First-principles data

1. a-Ga-Zn-O (cation ratio Ga:Zn = 2:1), O atom (bonded to 4 Zn at 1.89 to 2.07 Å), sample 7, generated by quenching, no defect introduced: LAK on r²SCAN geometries (remark: such values missed their lab check; a learned potential made the glass) ¹⁷O NMR quadrupolar coupling parameter C_Q -3.44 MHz
2. heavily sulfur-doped 4H-SiC (P6_3mc) with 1.56% silicon-site substitution (7.6×10²⁰ cm⁻³), neutral periodic dopants at a hexagonal site (4 C neighbours), undoped r2SCAN lattice, m site symmetry, no spin-orbit: DFT-r2SCAN (remark: not checked against measurements; another form is close in energy, and other methods may prefer it; other states lie between the host-like edges) calculated doping-induced band gap change between the host-like band edges -0.030 eV
3. O loss from adsorbed HCOOH to give CHOH* and O* on Ru(0001) after preadsorption of 1.9 C5H5 per nm², simulation cell of 1.59 nm² in the surface plane: harmonic transition-state theory on RPBE//rev-vdW-DF2 (remark: an adsorbed state may be short-lived) log10(k_rev/s⁻¹) at 300 °C, per site at unit coverages 3.3
4. a-InGaZnO (In:Ga:Zn = 3:2:1), 36 In atoms, sample 4, generated by quenching, no defect introduced: LAK on r²SCAN geometries (remark: such values missed their lab check, which had only other elements; a learned potential made the glass) absolute indium-115 quadrupolar coupling C_Q averaged over all indium atoms 208 MHz, ⟨abs(C_Q)⟩ of ¹¹⁵In over the 14 sites with 5 In–O bonds each 195 MHz, ⟨abs(C_Q)⟩ of ¹¹⁵In over the 20 sites with 6 In–O bonds each 207 MHz
5. reconstructed β-Si3N4(0001) surface, free of adsorbates, one impact of a neutral 25 eV Ar atom, normal incidence, impact parameters 1.78 Å to N (0.8 Å deep) and 0.46 Å to Si (1.9 Å deep), slab at 0 K, depth measured from the topmost host atom, positive inward: r²SCAN molecular dynamics (remark: one trajectory, not a mean) projectile KE after 42.3 fs 2.42 eV, projectile KE after 58.6 fs 3.18 eV, projectile KE after 74.4 fs 3.32 eV, projectile KE after 89.1 fs 3.92 eV, projectile KE after 117 fs 4.26 eV, projectile KE after 130.8 fs 4.26 eV
6. GaP(110) surface without adsorbates, reaction Si (adatom) + Ga (top layer) → Si (top layer) + Ga (adatom) (an adatom's exchange into the top layer), 1.25 nm² slab cell: rev-vdW-DF2//r²SCAN+rVV10 (remark: not checked against measurements) activation barrier, largest rise from a minimum to a saddle 0.55 eV, barrier of the reverse reaction, largest rise from a local minimum to a saddle point 1.64 eV
7. polar o-Hf0.5Zr0.5O2 co-doped on the cation sublattice with Ga (6.25%) and P (6.25%), unstressed, one Hf14Zr14Ga2P2O64 special quasi-random structure, single-domain, long axis labelled 1, positive 3 along the polarization relative to the fluorite parent phase: DFT-HSE06 (remark: not checked against measurements) piezoelectric tensor component e31 -2.27 C/m², piezoelectric tensor component e32 -1.48 C/m², piezoelectric tensor component e15 -0.36 C/m², piezoelectric tensor component e24 0.48 C/m²
8. a-Ga-Zn-O (cation ratio Ga:Zn = 1:5), Zn atom (bonded to 4 O; 3.36 Å from the defect) at an O vacancy holding one H (charge -1; as H on metal; the missing O was bonded to 4 Zn; nearest metals Zn at 1.6 Å, Zn at 1.7 Å, Zn at 1.7 Å, Zn at 2.2 Å and Zn at 3.5 Å): HSE06 on r²SCAN geometries (remark: such values missed their lab check; a learned potential made the glass; metals trap two of the electrons, and in HSE06 such forms are almost never as stable as charge +1) ⁶⁷Zn quadrupolar coupling constant C_Q -15.1 MHz